Computed values

When BaLa2Zn2 [Cmmm, #65] (fixed BaCa2Zn2 cell) is calculated with DFT (PBEsol), the lowest optical phonon at the zone centre (negative if imaginary) is -26.82 cm⁻¹.
We ran r²SCAN+D3(BJ) on SrTe2O6 [R3, #146] and found that its formation energy is -1.6 eV/atom.
We ran HSE06 hybrid DFT on BaIrSiO6 [P312, #149] (uniaxially strained by +2% along [11-20], zero transverse strain) and found that its net magnetic moment is 0.3 μB/atom.
When antifluorite lithium oxide (-4.5% (110) biaxial strain, out-of-plane dimension fixed) is calculated with rigid-ion Morse (force field), the energy relative to the unstrained cell is 35.14 meV/atom and the mean in-plane stress, positive in tension is -17.04 GPa.